Simulation summary

## Sn2HfSSe5 (P3m1)
r²SCAN+rVV10 results
direction-averaged hole mass mh (harmonic mean): 0.558 mₑ